DFT results

La8Sb5Te [I-4], neutral La vacancy (site 1 of 2), 28-atom cell, from the pure elements by r²SCAN+D3(BJ) → formation energy 1.7 eV
ZnSn2 [Fm-3m], neutral Sn vacancy, 24-atom cell, Sn-rich by HSE06 (remark: doubtful: it includes the strain energy of another functional's geometry) → formation energy 0.5 eV
As2 Ga7 P1 Sb4 [Imm2], neutral Sb on the As site (site 1 of 2), 28-atom cell, from the pure elements by HSE06 (remark: doubtful: it includes the strain energy of another functional's geometry) → formation energy 0.4 eV
Ga5 Mn6 [P6_3/mmc], neutral missing Ga atom (next to 2 Ga and 6 Mn), 44-atom cell, Ga-rich by r2SCAN → formation energy 0.8 eV